Crystal & System & Functional & Remark & Result \\
\hline
surface reaction SiClF_ads → SiCl_ads + F_ads on NiSi(111), Ni/Si termination & - & RPBE//rev-vdW-DF2 & the surface itself rearranges & forward activation barrier from the adsorbed reactant 0.59 eV \\
bare Mo(110) & MoO2Cl2 adsorbed on a full inhibitor layer of trimethoxy(phenyl)silane (bound by SiPh(OMe)3 → SiC9H13O3* + ½ H2; 1.3 per nm²), less one molecule per cell,, 1.54 nm² cell, gas at 10 Pa & transition-state theory on rev-vdW-DF2//r2SCAN+rVV10 & not checked against measurements; with estimated vibrations & log10 of the equilibrium fractional coverage of the molecular (non-dissociated) precursor state at 400 °C, ignoring its reactions 0.0 \\
the reaction (CH3)3CN* → CH3C(CH2)(CH3)N* + H* on Si-terminated tetragonal MoSi2(112) precovered with 7.3 N per nm² & 1.24 nm² cell & RPBE//rev-vdW-DF2 & the layer has a lower arrangement that the search missed; the surface itself rearranges; may include a further rebuilding of the surface & transition-state energy relative to that on the clean surface, both referenced to the gas phase 0.11 eV \\
amorphous oxide with a metal composition of In:Ga:Zn = 5:1:6 & O atom (bonded to 3 In and 1 Zn; 3.23 Å from the defect) at an O vacancy holding one H (charge -1; as H on metal; the missing O was bonded to 2 In and 2 Zn; nearest metals Zn at 1.9 Å, In at 2.1 Å, In at 2.1 Å, Zn at 2.5 Å and In at 3.2 Å) & HSE06 on r2SCAN geometries & such values missed their lab check; a learned potential made the glass; it may ionize in a larger cell; metals trap two of the electrons, and in HSE06 such forms are almost never as stable as charge +1 & ¹⁷O NMR quadrupolar coupling parameter C_Q -2.56 MHz \\